Calculated properties

DFT-r2SCAN gives neutral phosphorus on the arsenic site (P_As) in Al3PAsSb in C222 (pure-element reservoirs, 72-atom supercell) a ΔE_f of -0.13 eV.
DFT-HSE06 predicts that In substituting for Hf in Y2HfO5 in C2/c (1 in 4) has a ΔE_sub of 9.00 eV.
MACE-MPA-0 (machine-learned potential) predicts that a neutral cesium monovacancy (V_Cs) in Cs2SnHgBr6 in R-3 (pure-element reservoirs, 30-atom supercell) has a ΔE_f of 3.60 eV.
HSE03 predicts that a 2D form of HfZrS2Se2 in C2/m (layer count 1) has an electron band mass of 0.47 mₑ.
r2SCAN+SOC predicts that the (11-20) surface of Ta4C2SbAs in P-6m2 (8.3 Å film) (remark: doubtful: it includes the strain energy of another functional's geometry) has a surface energy per unit area of 2.14 J m⁻².
DFT-PBEsol predicts that a neutral oxygen interstitial defect (O_i) in MgCd6ZnSe8 in I-4m2 (32-atom supercell) has a calculated widest DOS gap near the Fermi level E_F of 0.643 eV and a calculated E_gap (HOMO-LUMO) of 0.643 eV.
DFT-r2SCAN gives MgLaNi2Ga2 in P-3m1 an average volume per atom of 18.0 Å³ per atom.
DFT-r2SCAN gives Pb substituting for Al in a sheet of AlCl3 (1 in 8) a ΔE_sub of 3.75 eV.